DFT results

r2SCAN+rVV10 run on Re(10-10)/ML WSe2 finished: unrelaxed work of separation = 1.325 J/m², spacing = 2.435 Å, work function of the contact = 4.850 eV, change of vacuum level on adding the sheet = -0.639 eV
r2SCAN+rVV10 run on monolayer PtTe2 on VTe2 finished: unrelaxed work of separation = 0.299 J/m², spacing = 3.541 Å, work function of the contact = 4.827 eV, change of vacuum level on adding the sheet = -0.242 eV